Simulation summary

Cd₃SiS₂F₆ (space group P-3m1)
functional: SevenNet-l3i5+D3(BJ) (machine-learned potential)
stiffness matrix element C11: 67.08 GPa
stiffness matrix element C12: 49.85 GPa
stiffness matrix element C13: 1.42 GPa
stiffness matrix element C33: 33.46 GPa
stiffness matrix element C44: -6.90 GPa

cadmium aluminate (space group R3m)
functional: r2SCAN meta-GGA
remark: doubtful: the cell is unstable against strain in DFT
stiffness matrix element C11: 294.3 GPa
stiffness matrix element C12: 138.6 GPa
stiffness matrix element C13: 122.6 GPa
stiffness matrix element C33: 342.6 GPa
stiffness matrix element C44: 11.58 GPa

Zn₂Pt₃Fe (space group P4/mmm)
functional: HSE06 hybrid DFT
remark: doubtful: the cell is unstable against strain in DFT
stiffness matrix element C11: 166.2 GPa
stiffness matrix element C12: 234.9 GPa
stiffness matrix element C13: 139.9 GPa
stiffness matrix element C33: 325.8 GPa
stiffness matrix element C44: 79.53 GPa

CdZnAsH (space group R-3m)
functional: MACE-MPA-0 (machine-learned potential)
stiffness matrix element C11: 54.51 GPa
stiffness matrix element C12: 54.47 GPa
stiffness matrix element C13: 43.69 GPa
stiffness matrix element C33: 78.53 GPa
stiffness matrix element C44: -4.86 GPa

ZrSi₇C₃Ge₅ (space group R3m)
functional: PET-MAD-S 1.6 (machine-learned potential)
stiffness matrix element C11: 154.8 GPa
stiffness matrix element C12: 69.33 GPa
stiffness matrix element C13: 59.70 GPa
stiffness matrix element C33: 225.3 GPa
stiffness matrix element C44: -70.05 GPa

In5N3Sb2 (space group R3m)
functional: MACE-MPA-0 (machine-learned potential)
stiffness matrix element C11: 75.62 GPa
stiffness matrix element C12: 40.93 GPa
stiffness matrix element C13: 24.27 GPa
stiffness matrix element C33: 80.10 GPa
stiffness matrix element C44: -0.08 GPa

PdTa (space group P4/nmm)
functional: SevenNet-0 (machine-learned potential)
stiffness matrix element C11: 218.6 GPa
stiffness matrix element C12: 223.8 GPa
stiffness matrix element C13: 180.2 GPa
stiffness matrix element C33: 266.4 GPa
stiffness matrix element C44: 32.23 GPa

PdPtCo₂ (space group P4/mmm)
functional: DFT (PBEsol)
stiffness matrix element C11: 439.0 GPa
stiffness matrix element C12: 102.2 GPa
stiffness matrix element C13: 171.5 GPa
stiffness matrix element C33: 320.4 GPa
stiffness matrix element C44: 143.2 GPa
VRH Poisson's ratio: 0.287

Zn₂Hg₂Pd (space group R-3m)
functional: PET-OMat-S (machine-learned potential)
stiffness matrix element C11: 115.1 GPa
stiffness matrix element C12: 81.71 GPa
stiffness matrix element C13: 53.55 GPa
stiffness matrix element C33: 53.56 GPa
stiffness matrix element C44: -2.55 GPa

lanthanum diphosphide (space group Fm-3m)
functional: DFT (PBEsol)
remark: doubtful: the cell is unstable against strain in DFT
stiffness matrix element C11: -19.98 GPa
stiffness matrix element C12: 99.93 GPa
stiffness matrix element C44: 23.24 GPa

ZnCuIrCo (space group F-43m)
functional: PET-OMat-S (machine-learned potential)
stiffness matrix element C11: 171.4 GPa
stiffness matrix element C12: 192.6 GPa
stiffness matrix element C44: 101.1 GPa

CClP (space group I4mm)
functional: r²SCAN+D3(BJ)
stiffness matrix element C11: 3.43 GPa
stiffness matrix element C12: 5.28 GPa
stiffness matrix element C13: 1.11 GPa
stiffness matrix element C33: 14.12 GPa
stiffness matrix element C44: -1.29 GPa

SnPd₃ (space group Fm-3m)
functional: r2SCAN meta-GGA
remark: doubtful: the cell is unstable against strain in DFT
stiffness matrix element C11: 156.3 GPa
stiffness matrix element C12: 173.7 GPa
stiffness matrix element C44: 80.10 GPa

GaNiPtMn (space group F-43m)
functional: PET-OMat-S (machine-learned potential)
stiffness matrix element C11: 122.6 GPa
stiffness matrix element C12: 179.9 GPa
stiffness matrix element C44: 78.40 GPa

PdMnFe₂ (space group Fm-3m)
functional: SevenNet-l3i5 (machine-learned potential)
stiffness matrix element C11: 205.1 GPa
stiffness matrix element C12: 249.2 GPa
stiffness matrix element C44: -1.91 GPa

magnesium scandium sulfide (space group R-3m)
functional: rev-vdW-DF2
stiffness matrix element C11: 71.84 GPa
stiffness matrix element C12: 42.97 GPa
stiffness matrix element C13: 39.55 GPa
stiffness matrix element C33: 23.18 GPa
stiffness matrix element C44: 10.05 GPa

TiBa₆O₈ (space group Fm-3m)
functional: r2SCAN meta-GGA
remark: doubtful: two programs disagree under PBEsol
stiffness matrix element C11: 145.1 GPa

Ba5SrLa2Sn8 (space group I4/mmm)
functional: PET-MAD-S 1.6 (machine-learned potential)
stiffness matrix element C11: 77.00 GPa
stiffness matrix element C12: 19.89 GPa
stiffness matrix element C13: 16.79 GPa
stiffness matrix element C33: 57.07 GPa
stiffness matrix element C44: 13.46 GPa

LaPdIn (space group P-6m2)
functional: PET-OMAD-S (machine-learned potential)
remark: doubtful: it relaxed to a cell whose proportions differ from the given one's by over 8%
stiffness matrix element C11: 104.6 GPa
stiffness matrix element C12: 113.1 GPa
stiffness matrix element C13: 49.69 GPa
stiffness matrix element C33: 58.07 GPa
stiffness matrix element C44: 21.13 GPa

Al₂Cu₃AgNi₂ (space group R3m)
functional: EAM (force field)
stiffness matrix element C11: 167.5 GPa
stiffness matrix element C12: 88.61 GPa
stiffness matrix element C13: 67.46 GPa
stiffness matrix element C33: 174.8 GPa
stiffness matrix element C44: 17.33 GPa

In2SiO (space group I-42d)
functional: SevenNet-l3i5 (machine-learned potential)
stiffness matrix element C11: 39.52 GPa
stiffness matrix element C12: 45.97 GPa
stiffness matrix element C13: 37.00 GPa
stiffness matrix element C33: 71.51 GPa
stiffness matrix element C44: 13.07 GPa

SiH4 (space group I-43m)
functional: rVV10
stiffness matrix element C11: 6.59 GPa
stiffness matrix element C12: 6.34 GPa
stiffness matrix element C44: 7.50 GPa
Hill shear modulus: 2.20 GPa
modulus of elasticity (Hill average): 5.83 GPa

AlZn₅Ag₂ (space group I4/mmm), started as I4/mmm
functional: SevenNet-0 (machine-learned potential)
stiffness matrix element C11: 87.96 GPa
stiffness matrix element C12: 90.15 GPa
stiffness matrix element C13: 75.68 GPa
stiffness matrix element C33: 104.9 GPa
stiffness matrix element C44: 0.48 GPa

Sn₂CuPd₂Au (space group P3m1)
functional: PET-OMat-S (machine-learned potential)
stiffness matrix element C11: 145.3 GPa
stiffness matrix element C12: 101.7 GPa
stiffness matrix element C13: 80.79 GPa
stiffness matrix element C33: 137.5 GPa
stiffness matrix element C44: 0.34 GPa

Cd5Cu (space group P4/mmm)
functional: MACE-MPA-0 (machine-learned potential)
remark: doubtful: the cell is unstable against strain in DFT
stiffness matrix element C11: 53.31 GPa
stiffness matrix element C12: 46.43 GPa
stiffness matrix element C13: 37.92 GPa
stiffness matrix element C33: 53.48 GPa
stiffness matrix element C44: -4.44 GPa

Ga₂Cd (space group I4/mmm), on the lattice of InGa2
functional: SevenNet-l3i5 (machine-learned potential)
remark: doubtful: it relaxed to a cell whose proportions differ from the given one's by over 8%
stiffness matrix element C11: 20.52 GPa
stiffness matrix element C12: 32.98 GPa
stiffness matrix element C13: 28.94 GPa
stiffness matrix element C33: 35.96 GPa
stiffness matrix element C44: -2.32 GPa

scandium aluminate (space group P6₃/mmc)
functional: MACE-MPA-0 (machine-learned potential)
remark: doubtful: the cell is unstable against strain in DFT
stiffness matrix element C11: 208.6 GPa
stiffness matrix element C12: 253.1 GPa
stiffness matrix element C13: 58.77 GPa
stiffness matrix element C33: 286.8 GPa
stiffness matrix element C44: 70.23 GPa

ZnPb₃Te₄ (space group R-3m)
functional: PET-MAD-S 1.6 (machine-learned potential)
stiffness matrix element C11: 45.39 GPa
stiffness matrix element C12: 45.03 GPa
stiffness matrix element C13: 31.69 GPa
stiffness matrix element C33: 68.48 GPa
stiffness matrix element C44: 20.34 GPa

In₂Pd₂AgAu (space group P3m1)
functional: PET-OMat-S (machine-learned potential)
stiffness matrix element C11: 158.5 GPa
stiffness matrix element C12: 99.31 GPa
stiffness matrix element C13: 74.02 GPa
stiffness matrix element C33: 159.2 GPa
stiffness matrix element C44: 17.01 GPa

RhLiCs₂F₆ (space group Fm-3m)
functional: PET-MAD-S 1.6 (machine-learned potential)
stiffness matrix element C11: 39.87 GPa
stiffness matrix element C12: 46.83 GPa
stiffness matrix element C44: 29.90 GPa

CaMgSi2P4 (space group I-4)
functional: PET-MAD-S 1.6+D3(BJ) (machine-learned potential)
stiffness matrix element C11: 151.8 GPa
stiffness matrix element C12: 54.42 GPa
stiffness matrix element C13: 51.44 GPa
stiffness matrix element C33: 47.41 GPa
stiffness matrix element C44: 37.32 GPa

Au₆Ni (space group R-3m)
functional: EAM (force field)
stiffness matrix element C11: 194.5 GPa
stiffness matrix element C12: 134.0 GPa
stiffness matrix element C13: 114.3 GPa
stiffness matrix element C33: 215.6 GPa
stiffness matrix element C44: 9.76 GPa